Calculated properties

Compound, Symmetry, Functional, Result
Ce4UO8S2, R-3m, r2SCAN+rVV10, electron occupation of the 5d subshell per cerium atom 1.5; centroid of the occupied Ce 5d PDOS (EF = 0) -4.40 eV; electron occupation of the 4f subshell per cerium atom 1.0; centroid of the occupied Ce 4f PDOS (EF = 0) -2.00 eV; electron occupation of the 6d subshell per uranium atom 1.5; centroid of the occupied U 6d PDOS (EF = 0) -5.75 eV
Rb3Hg2Br5Cl2, "I4/mmm, tetragonal", r2SCAN+rVV10, mean Bader effective charge QB of Rb 0.88 e; mean Bader effective charge QB of Hg 0.80 e; mean Bader effective charge QB of Br -0.57 e; mean Bader effective charge QB of Cl -0.69 e